Calculations on tavorite-type Fe(SO4)F (P-1) with r2SCAN+U yield a Fe 3d orbital occupancy per atom of 5.6, an occupied Fe 3d band center relative to the valence band maximum of -5.87 eV, a S 3p orbital occupancy per atom of 1.2, an occupied S 3p band center relative to the valence band maximum of -6.24 eV, an O 2p orbital occupancy per atom of 4.9 and an occupied O 2p band center relative to the valence band maximum of -2.99 eV.
With DFT (r2SCAN), we obtain for monoclinic cesium rubidium cadmium germanide CsRb3Cd2Ge2 (Pm) a Ge 4s orbital occupancy per atom of 1.8, an occupied Ge 4s band center relative to the valence band maximum of -7.29 eV, a Ge 4p orbital occupancy per atom of 3.9 and an occupied Ge 4p band center relative to the valence band maximum of -1.05 eV.
Calculations on triclinic thallium iron plutonium oxide Tl2FePuO8 (P-1) with DFT (r2SCAN) yield a saturation magnetization of 0.43 T.
Calculations on trigonal rubidium iron molybdenum oxide RbFeMo2O8 (P-3m1) with r2SCAN+U yield a Vzz at the Mo nucleus of 1.93 ×10²¹ V/m², a Mo quadrupolar asymmetry parameter ηQ of 0.01, an absolute value of eQV_zz/h at the molybdenum nucleus of 1.03 MHz and a highest pure quadrupole resonance frequency of molybdenum of 0.308 MHz.
With DFT (r2SCAN), we obtain for monoclinic Pb5MgTi2Nb2O15 (Cm) a minimum titanium–oxygen bond distance d_min of 1.77 Å, a minimum niobium–oxygen bond distance d_min of 1.83 Å, a minimum magnesium–oxygen bond distance d_min of 2.04 Å and a minimum lead–oxygen bond distance d_min of 2.41 Å.
With DFT (r2SCAN), we obtain for Ba7Ag(BO3)6 (P-1) an effective electron mass at 3° to the [101] direction of 3.5 m₀, an effective electron mass at 14° to the [011] direction of 16 m₀ and an effective electron mass at 5° to the [110] direction of 36 m₀.
With r2SCAN+U, we obtain for SrCa7Mn6Ti2O23 (P1) a ρλ along the worst axis of 104 ×10⁻¹⁶ Ω m² and a current spin polarisation P of 100 %.
Calculations on orthorhombic sodium magnesium titanium fluoride NaMg2TiF8 (Cmmm) with r2SCAN+U yield an effective density of states in the valence band at 300 K of 9.4e+20 cm⁻³.
Calculations on orthorhombic Sc2RhPtAl4 intermetallic (Amm2) with DFT (r2SCAN) yield an elastic shear modulus of 56.3 GPa, an E of 146 GPa, a Poisson's ratio ν of 0.30, a crystal density of 5.99 g/cc, a bulk modulus −V(∂P/∂V) of 118 GPa and a universal anisotropy index (5G_V/GR + KV/KR − 6) of 0.66.
With r2SCAN+rVV10, we obtain for monoclinic calcium iridium chloride CaIrCl6 (C2/m) a largest on-site spin moment (sphere-integrated) of 0.51 μB.
With DFT (r2SCAN), we obtain for orthorhombic RbOCN (Ima2) an electron band mass of 0.57 m₀.
Calculations on orthorhombic scandium titanium nitride ScTiN (Pnma) with DFT (r2SCAN) yield a mean atomic volume of 14 Å3/atom.
With DFT (r2SCAN), we obtain for monoclinic palladium platinum germanide Pd8Pt2Ge (C2/m) a volume-normalised absorption cross-section of a small spherical particle in water over 400–700 nm of 15 μm²/μm³ and a volume-normalised absorption cross-section of a small spherical particle in water over 700–1350 nm of 2.8 μm²/μm³.
Calculations on LaCr6S8 (R-3) with DFT (r2SCAN) yield a mean Bader effective charge QB of La of 2.00 e, a mean Bader effective charge QB of Cr of 1.15 e and a mean Bader effective charge QB of S of -1.11 e.
With DFT (r2SCAN), we obtain for monoclinic Ba2MgAg6In intermetallic (C2/m) a spectral width of the hyperbolic regime of 0.00 eV and an average interband ε₂ between 800 and 2500 nm of 42.
With DFT (r2SCAN), we obtain for AuHf3N2 (P63/mmc) a Drude plasma frequency of 4.13 eV, an RMS Fermi velocity of 4.13 ×10⁵ m/s, a product of electrical resistivity ρ and carrier mean free path λ of 13.1 ×10⁻¹⁶ Ω m², a minimum plasma frequency of 3.83 eV, a ħω_p (max) of 4.28 eV and a best-axis ρλ of 12.3 ×10⁻¹⁶ Ω m².
Calculations on triclinic Ca4P6O19 (P-1) with DFT (r2SCAN) yield a C45 of 2.8 GPa, a C46 of -3.6 GPa and a C56 of 0.0 GPa.
Calculations on cubic Ba3CaPt intermetallic (Pm-3m) with DFT (r2SCAN) yield a wavelength of the dip in reflectivity of 460 nm and a minimum reflectance of the dip of 20 %.
With r2SCAN+rVV10, we obtain for Sb2Se3 (P21/c) an electron effective mass at 4° from the normal to the bc plane of 0.30 m₀, an electron effective mass along b of 0.65 m₀ and an electron effective mass me* at 4° from c of 0.95 m₀. When Sb2Se3 (Pnma) is measured, the electron mass is 2.2 m_e.
Calculations on orthorhombic cesium protactinium iridium oxide CsPaIrO6 (Imma) with DFT (r2SCAN) yield a Cs 5p orbital occupancy per atom of 5.9, an occupied Cs 5p band center relative to the valence band maximum of -7.09 eV, a Pa 6d orbital occupancy per atom of 1.6, an occupied Pa 6d band center relative to the valence band maximum of -3.37 eV, a Pa 5f orbital occupancy per atom of 1.5 and an occupied Pa 5f band center relative to the valence band maximum of -2.01 eV.
With DFT (r2SCAN), we obtain for hexagonal strontium chromium nitride Sr6CrN5 (P63/mcm) an E_form of -0.8 eV per atom.
Calculations on trigonal molybdenum iron gallium carbide MoFeGaC (P-3m1) with DFT (r2SCAN) yield a mean atomic volume of 12 Å3/atom.
Calculations on orthorhombic Ag2Te2O5 (Ima2) with r2SCAN with spin–orbit coupling yield a spin splitting of the valence band of 6 meV and a conduction-band spin splitting of 7 meV.
With DFT (r2SCAN), we obtain for Na2CdO2 (P21/c) an electron band mass of 0.36 m₀.